Calculated properties

Formula	Space group	Theory	Remark	E_f [eV per atom]
Fr2KYCl6	Fm-3m	MS1	-	-2.30
CuAlSSe	Cc	DFT (r2SCAN)	-	-0.87
CaAl2SiSn	P3m1	r2SCAN+SOC	-	-0.29
Lu2HfO5	C2/c	r2SCAN+D3(BJ)-ATM	doubtful: it includes the strain energy of another functional's geometry	-3.83
ordered In1.5Al0.5O3	R3	hybrid DFT (HSE06)	-	-1.95
FeMn3PtNi4	Imm2	MACE-MPA-0 (machine-learned potential)	not the ground state	-0.09
CaRu2GeAs	I4mm	vdW-DF3-opt1	-	-0.59
LuZnAl	Imma	DFT (r2SCAN)	-	-0.47